First-principles data

- amorphous In-Ga-Zn-O (In:Ga:Zn = 10:1:1), In atom (bonded to 6 O; 3.31 Å from the defect) at an O vacancy holding one H (charge -1; as H on metal; the missing O was bonded to 3 In; nearest metals In at 2.1 Å, In at 2.2 Å, In at 2.4 Å, Ga at 2.9 Å and In at 3.5 Å): r²SCAN (remark: such values missed their lab check, which had only other elements; a learned potential made the glass; it may ionize in a larger cell; metals trap two of the electrons, and in HSE06 such forms are almost never as stable as charge +1; includes a lasting rearrangement of the glass) ¹¹⁵In C_Q -76 MHz, EFG asymmetry parameter η 0.12
- non-crystalline In-Ga oxide of metal composition In:Ga = 1:1, In atom (with a share of the trapped electrons; neighbours O at 2.11, 2.16, 2.24, 2.25 and 2.28 Å; nearest metal In at 2.91 Å; 2.39 Å from the defect) at an O vacancy holding one H (charge -1; as H on metal; the missing O was bonded to 3 In and 1 Ga; nearest metals In at 2.0 Å, Ga at 2.1 Å, In at 2.2 Å, In at 2.4 Å and Ga at 3.2 Å): r²SCAN (remark: such values missed their lab check, which had only other elements; a learned potential made the glass; it may ionize in a larger cell; metals trap two of the electrons, and in HSE06 such forms are almost never as stable as charge +1) ¹¹⁵In C_Q -122 MHz, EFG asymmetry parameter η 0.39
- amorphous In-Ga-Zn-O (In:Ga:Zn = 3:1:1), In atom (with a share of the trapped electrons; neighbours O at 2.08, 2.14, 2.23 and 2.28 Å; nearest metal In at 2.76 Å; 2.11 Å from the defect) at an O vacancy holding one H (charge -1; as H on metal; the missing O was bonded to 2 In and 1 Zn; nearest metals In at 1.6 Å, In at 2.1 Å, In at 2.2 Å, Zn at 2.6 Å and Zn at 3.1 Å): r²SCAN (remark: such values missed their lab check, which had only other elements; a learned potential made the glass; it may ionize in a larger cell; metals trap two of the electrons, and in HSE06 such forms are almost never as stable as charge +1) ¹¹⁵In C_Q -241 MHz, EFG asymmetry parameter η 0.07
- amorphous In-Ga-Zn-O (In:Ga:Zn = 5:1:6), In atom (bonded to 5 O; 3.75 Å from the defect) at an O vacancy holding two H (charge +2; as one H on metal and a hydroxyl; the missing O was bonded to 1 In, 1 Ga and 1 Zn; nearest metals Zn at 1.7 Å, Ga at 2.0 Å, In at 2.8 Å, Zn at 3.3 Å and Zn at 3.3 Å): r²SCAN (remark: such values missed their lab check, which had only other elements; a learned potential made the glass) ¹¹⁵In C_Q -225 MHz, EFG asymmetry parameter η 0.81
- amorphous In-Ga-Zn oxide (In:Ga:Zn = 1:2:1), In atom (bonded to 6 O; 4.00 Å from the defect) at interstitial H (charge -1; as a hydroxyl; nearest metals Ga at 2.5 Å, Ga at 2.6 Å, Ga at 2.9 Å, Ga at 3.0 Å and Zn at 3.2 Å): HSE06 on r²SCAN geometries (remark: such values missed their lab check, which had only other elements; a learned potential made the glass; metals trap two of the electrons, and in HSE06 such forms are almost never as stable as charge +1) ¹¹⁵In C_Q 107 MHz
- amorphous In-Zn oxide (In:Zn = 2:1), In atom (bonded to 5 O; 3.09 Å from the defect) at interstitial H (charge -1; as a hydroxyl; nearest metals In at 2.5 Å, In at 2.8 Å, In at 2.8 Å, In at 3.1 Å and In at 3.4 Å): r²SCAN (remark: such values missed their lab check, which had only other elements; a learned potential made the glass; metals trap two of the electrons, and in HSE06 such forms are almost never as stable as charge +1; includes a lasting rearrangement of the glass) ¹¹⁵In C_Q -182 MHz, EFG asymmetry parameter η 0.45
- non-crystalline In-Zn oxide of metal composition In:Zn = 1:1, In atom (neighbours O at 2.04, 2.09, 2.31 and 2.37 Å; H at 1.70 Å; nearest metal Zn at 3.14 Å; 1.7 Å from the defect) at an O vacancy holding one H (charge -1; as H on metal; the missing O was bonded to 4 In; nearest metals In at 1.9 Å, In at 2.1 Å, In at 2.3 Å, In at 2.6 Å and Zn at 3.1 Å): LAK on r²SCAN geometries (remark: such values missed their lab check, which had only other elements; a learned potential made the glass; it may ionize in a larger cell; metals trap two of the electrons, and in HSE06 such forms are almost never as stable as charge +1) ¹¹⁵In C_Q -490 MHz, EFG asymmetry parameter η 0.32
- amorphous InGaZnO$_{4}$ generated with a cooling rate of 270 K/ps, In atom (bonded to 5 O; 3.97 Å from the defect) at an O vacancy holding two H (charge 0; as two H on metals; the missing O was bonded to 2 In and 2 Zn; nearest metals Zn at 1.8 Å, Zn at 2.0 Å, In at 2.2 Å, Ga at 3.4 Å and Ga at 3.5 Å): HSE06 on r²SCAN geometries (remark: such values missed their lab check, which had only other elements; a learned potential made the glass; includes a lasting rearrangement of the glass) ¹¹⁵In C_Q 294 MHz
- amorphous In-Ga-Zn-O (In:Ga:Zn = 2:1:2), In atom (bonded to 6 O; 3.94 Å from the defect) at interstitial H (charge -1; as H on metal; nearest metals In at 1.9 Å, In at 2.0 Å, Zn at 3.1 Å, Zn at 3.2 Å and In at 3.3 Å): r²SCAN (remark: such values missed their lab check, which had only other elements; a learned potential made the glass; the structure isn't a minimum in HSE06; usually not the lowest form at this charge) ¹¹⁵In C_Q -214 MHz, EFG asymmetry parameter η 0.26
- amorphous In-Ga-Zn oxide (In:Ga:Zn = 2:2:1), In atom (bonded to 6 O at 2.10 to 2.25 Å), defect-free, quenched sample 8: LAK on r²SCAN geometries (remark: such values missed their lab check, which had only other elements; a learned potential made the glass) ¹¹⁵In C_Q 127 MHz
- amorphous In-Ga oxide (In:Ga = 3:1), In atom (bonded to 6 O at 2.12 to 2.32 Å), defect-free, quenched sample 2: r²SCAN with semicore states (remark: such values missed their lab check, which had only other elements; a learned potential made the glass) ¹¹⁵In C_Q -202 MHz
- non-crystalline In-Ga oxide of metal composition In:Ga = 2:1, In atom (bonded to 7 O; 2.66 Å from the defect) at an O vacancy holding two H (charge +2; as one H on metal and a hydroxyl; the missing O was bonded to 4 In; nearest metals In at 2.1 Å, In at 2.2 Å, In at 2.3 Å, In at 2.6 Å and In at 3.6 Å): HSE06 on r²SCAN geometries (remark: such values missed their lab check, which had only other elements; a learned potential made the glass; the sign means little, as η is near 1) ¹¹⁵In C_Q -300 MHz